Simulation summary

| Compound | System | Theory | Remark | Result |
|---|---|---|---|---|
| gaseous ZrCp2Cl⁺ | singlet, cation of: chlorobis(cyclopentadienyl)zirconium | ωB97X-D3(BJ) | - | zero-point energy 4.695 eV |
| gaseous SiH3(OAc)⁻ | doublet, anion of: (acetato)silane | ωB97X-D3(BJ) | the ion is at best metastable | zero-point energy 2.039 eV |
| gaseous MoCl4(NCMe) | name: (acetonitrile)tetrachloromolybdenum | ωB97X-D3(BJ) | - | zero-point energy 1.445 eV |
| gaseous LaBr | name: lanthanum monobromide | ωB97X-D3(BJ) | a ground state's spin is unsure | zero-point energy 0.016 eV; harmonic wavenumber 255 cm-1 |
| gaseous SnClBr | name: bromochlorotin | ωB97X-D3(BJ) | - | zero-point energy 0.045 eV |
| gaseous LaCl3(NHMe2)⁻ | doublet, anion of: trichloro(dimethylamine)lanthanum | ωB97X-D3(BJ) | - | zero-point energy 2.652 eV |
| gaseous Ru(allyl)2⁻ | doublet, anion of: bis(allyl)ruthenium | ωB97X-D3(BJ) | - | zero-point energy 3.783 eV |
| gaseous Al(NH2)2⁺ | singlet, cation of: diamidoaluminium | ωB97X-D3(BJ) | - | zero-point energy 1.392 eV; lowest harmonic wavenumber 170 cm-1; highest harmonic wavenumber 3662 cm-1 |
| gaseous CF2=C=CF2⁺ | doublet, cation of: tetrafluoroallene | ωB97X-D3(BJ) | - | zero-point energy 0.756 eV; lowest harmonic wavenumber 74 cm-1; highest harmonic wavenumber 1696 cm-1 |
| gaseous AsHCl2 | name: dichloroarsine | ωB97X-D3(BJ) | - | zero-point energy 0.300 eV |
| gaseous CpH | name: cyclopentadiene | ωB97X-D3(BJ) | - | zero-point energy 2.546 eV |
| gaseous SiMe(OMe)3 | name: trimethoxy(methyl)silane | ωB97X-D3(BJ) | - | zero-point energy 4.527 eV |
| gaseous ZnMe(CH2Ph) | name: (benzyl)(methyl)zinc | ωB97X-D3(BJ) | - | zero-point energy 4.197 eV |
| gaseous Nb(NEt2)⁻ | quartet, anion of: (diethylamido)niobium | ωB97X-D3(BJ) | - | zero-point energy 3.751 eV |
| gaseous GaS⁺ | triplet, cation of: gallium monosulfide | ωB97X-D3(BJ) | - | zero-point energy 0.010 eV; harmonic wavenumber 166 cm-1 |
| gaseous SiCl2(OEt)⁻ | singlet, anion of: dichloro(ethoxo)silicon | ωB97X-D3(BJ) | - | zero-point energy 2.010 eV |
| gaseous GeHMe⁻ | doublet, anion of: hydrido(methyl)germanium | ωB97X-D3(BJ) | - | zero-point energy 1.104 eV; lowest harmonic wavenumber 192 cm-1; highest harmonic wavenumber 3089 cm-1 |
| gaseous Mo(C2Me2)(CO)4⁺ | doublet, cation of: (2-butyne)tetracarbonylmolybdenum | ωB97X-D3(BJ) | - | zero-point energy 3.263 eV |
| gaseous GaMeBr⁺ | singlet, cation of: bromo(methyl)gallium | ωB97X-D3(BJ) | - | zero-point energy 1.017 eV; lowest harmonic wavenumber 115 cm-1; highest harmonic wavenumber 3181 cm-1 |
| gaseous PtMe2(cod)⁺ | doublet, cation of: (1,5-cyclooctadiene)dimethylplatinum | ωB97X-D3(BJ) | - | zero-point energy 7.014 eV |
| gaseous Ti(SH)4⁻ | doublet, anion of: tetrakis(sulfanyl)titanium | ωB97X-D3(BJ) | - | zero-point energy 0.973 eV |
| gaseous AlCl2(SMe) | name: dichloro(methanethiolato)aluminium | ωB97X-D3(BJ) | - | zero-point energy 1.175 eV; lowest harmonic wavenumber 50 cm-1; highest harmonic wavenumber 3191 cm-1 |
| gaseous MoCp(CO)⁻ | quintet, anion of: carbonyl(cyclopentadienyl)molybdenum | ωB97X-D3(BJ) | a ground state's spin is unsure | zero-point energy 2.463 eV |
| gaseous Ge(allyl)Cl3⁺ | doublet, cation of: (allyl)trichlorogermane | ωB97X-D3(BJ) | - | zero-point energy 2.031 eV |
| gaseous In(OMe)⁻ | doublet, anion of: methoxoindium | ωB97X-D3(BJ) | more diffuse functions might bind the anion more | zero-point energy 1.079 eV; lowest harmonic wavenumber 96 cm-1; highest harmonic wavenumber 2940 cm-1 |
| gaseous BF3(OH2)⁺ | doublet, in loosely held pieces, cation of: aquatrifluoroboron | ωB97X-D3(BJ) | - | zero-point energy 0.891 eV; lowest harmonic wavenumber 61 cm-1; highest harmonic wavenumber 3506 cm-1 |
| gaseous BMeI2 | name: diiodo(methyl)borane | ωB97X-D3(BJ) | - | zero-point energy 1.131 eV; lowest harmonic wavenumber 62 cm-1; highest harmonic wavenumber 3164 cm-1 |
| gaseous ZrCl3(StBu)⁺ | doublet, cation of: (tert-butanethiolato)trichlorozirconium | ωB97X-D3(BJ) | - | zero-point energy 3.473 eV |
| gaseous PMe2(NEt2)⁺ | doublet, cation of: (diethylamino)dimethylphosphine | ωB97X-D3(BJ) | - | zero-point energy 5.926 eV |
| gaseous SnCl3(OCH2CF3)⁺ | doublet, cation of: trichloro(2,2,2-trifluoroethoxo)tin | ωB97X-D3(BJ) | - | zero-point energy 1.341 eV |
| gaseous BBr3(py)⁺ | doublet, cation of: tribromo(pyridine)boron | ωB97X-D3(BJ) | - | zero-point energy 2.707 eV |
| gaseous MnBr3⁺ | sextet, rearranged, cation of: manganese tribromide | ωB97X-D3(BJ) | - | zero-point energy 0.063 eV |